Calculated properties

formula	space group	method	remark	mixing enthalpy with respect to P21/m Y₂Si₂O₇ and P21/m Y₂Ge₂O₇ [meV atom⁻¹]
Y₂SiGeO₇	P2₁/m	SOGGA11	doubtful: it includes the strain energy of another functional's geometry	0.848
Y4Si3GeO14	Pm	LDA	doubtful: it includes the strain energy of another functional's geometry	3.567
Y₄SiGe₃O₁₄	Pm	SOGGA11	doubtful: it includes the strain energy of another functional's geometry	2.159